compound; symmetry; method; remark; result
Bi7O5F11; C2, no. 5; DFT-r2SCAN; -; "electronic permittivity 3.95; ionic permittivity 28.5; refractive index 1.99; birefringence 0.143; reflectance below the gap 0.109; electronic polarisability 40.5 Å³ per formula unit"
Li7NbO6; R3; DFT-r2SCAN; signs depend on the cell's orientation; "Pockels coefficient (r22) 1.06 pm/V; Pockels coefficient (r33) 0.78 pm/V; Pockels coefficient (r51) 0.42 pm/V; Pockels coefficient (r41) -0.23 pm/V; Pockels coefficient (r11) 0.04 pm/V; Pockels coefficient (r13) 0.02 pm/V"